First-principles data

crystal & symmetry & functional & result \\
\hline
trigonal BaSrMg$_2$In$_2$ & P$\bar{3}$m1 & r2SCAN & Drude plasma energy ħΩ_p 2.85 eV; r.m.s. Fermi speed 4.81 ×10⁵ m/s; ρ$_0$ × λ 30.9 ×10⁻¹⁶ Ω m²; lowest Drude plasma frequency 2.60 eV; largest intraband plasma frequency 2.97 eV; ρλ along the most favorable axis 29.5 ×10⁻¹⁶ Ω m² \\
rhombohedral MgZr$_2$Rh$_4$Zn & R$\bar{3}$m & r2SCAN & Drude plasma energy ħΩ_p 3.13 eV; r.m.s. Fermi speed 5.15 ×10⁵ m/s; ρ$_0$ × λ 27.9 ×10⁻¹⁶ Ω m²; lowest Drude plasma frequency 3.12 eV; largest intraband plasma frequency 3.14 eV; ρλ along the most favorable axis 27.8 ×10⁻¹⁶ Ω m² \\
tetragonal Zr$_2$NbRu$_5$Si$_2$ & P4/mbm & r2SCAN & Drude plasma energy ħΩ_p 2.67 eV; r.m.s. Fermi speed 3.04 ×10⁵ m/s; ρ$_0$ × λ 22.7 ×10⁻¹⁶ Ω m²; lowest Drude plasma frequency 0.71 eV; largest intraband plasma frequency 4.51 eV; ρλ along the most favorable axis 8.19 ×10⁻¹⁶ Ω m² \\
Ni4 P2 Tm1 & P4_2/mnm, No. 136 & r2SCAN & Drude plasma energy ħΩ_p 2.75 eV; r.m.s. Fermi speed 2.31 ×10⁵ m/s; ρ$_0$ × λ 16.7 ×10⁻¹⁶ Ω m²; lowest Drude plasma frequency 2.54 eV; largest intraband plasma frequency 3.13 eV; ρλ along the most favorable axis 13.1 ×10⁻¹⁶ Ω m² \\
tetragonal Hf$_2$VPd & P4/mmm & r2SCAN & Drude plasma energy ħΩ_p 2.71 eV; r.m.s. Fermi speed 2.46 ×10⁵ m/s; ρ$_0$ × λ 18.6 ×10⁻¹⁶ Ω m²; lowest Drude plasma frequency 2.49 eV; largest intraband plasma frequency 2.81 eV; ρλ along the most favorable axis 16.9 ×10⁻¹⁶ Ω m² \\
tetragonal RhAl$_8$ & I4/mmm & r2SCAN & Drude plasma energy ħΩ_p 7.24 eV; r.m.s. Fermi speed 7.85 ×10⁵ m/s; ρ$_0$ × λ 8.16 ×10⁻¹⁶ Ω m²; lowest Drude plasma frequency 6.60 eV; largest intraband plasma frequency 8.37 eV; ρλ along the most favorable axis 6.39 ×10⁻¹⁶ Ω m² \\
cubic NbCo$_2$Zn & Fm$\bar{3}$m & r2SCAN & Drude plasma energy ħΩ_p 3.69 eV; r.m.s. Fermi speed 4.80 ×10⁵ m/s; ρ$_0$ × λ 17.9 ×10⁻¹⁶ Ω m² \\
tetragonal Sc$_2$RuC$_2$ & P4/mbm & r2SCAN & Drude plasma energy ħΩ_p 3.92 eV; r.m.s. Fermi speed 5.71 ×10⁵ m/s; ρ$_0$ × λ 19.0 ×10⁻¹⁶ Ω m²; lowest Drude plasma frequency 2.56 eV; largest intraband plasma frequency 5.74 eV; ρλ along the most favorable axis 9.57 ×10⁻¹⁶ Ω m² \\
orthorhombic Pd$_2$Au$_3$In & Fddd & r2SCAN & Drude plasma energy ħΩ_p 6.96 eV; r.m.s. Fermi speed 10.4 ×10⁵ m/s; ρ$_0$ × λ 10.8 ×10⁻¹⁶ Ω m²; lowest Drude plasma frequency 6.18 eV; largest intraband plasma frequency 7.55 eV; ρλ along the most favorable axis 9.27 ×10⁻¹⁶ Ω m² \\
orthorhombic Mg$_3$IrPd$_2$ & Cmmm & r2SCAN & Drude plasma energy ħΩ_p 5.46 eV; r.m.s. Fermi speed 8.79 ×10⁵ m/s; ρ$_0$ × λ 15.5 ×10⁻¹⁶ Ω m²; lowest Drude plasma frequency 5.21 eV; largest intraband plasma frequency 5.63 eV; ρλ along the most favorable axis 14.7 ×10⁻¹⁶ Ω m² \\
marcasite-type manganese diantimonide & - & r2SCAN & Drude plasma energy ħΩ_p 3.34 eV; r.m.s. Fermi speed 5.38 ×10⁵ m/s; ρ$_0$ × λ 25.2 ×10⁻¹⁶ Ω m²; lowest Drude plasma frequency 2.29 eV; largest intraband plasma frequency 4.51 eV; ρλ along the most favorable axis 15.3 ×10⁻¹⁶ Ω m² \\
La2YIr & Pnma & r2SCAN & Drude plasma energy ħΩ_p 1.99 eV; r.m.s. Fermi speed 2.31 ×10⁵ m/s; ρ$_0$ × λ 31.1 ×10⁻¹⁶ Ω m²; lowest Drude plasma frequency 1.87 eV; largest intraband plasma frequency 2.06 eV; ρλ along the most favorable axis 28.7 ×10⁻¹⁶ Ω m² \\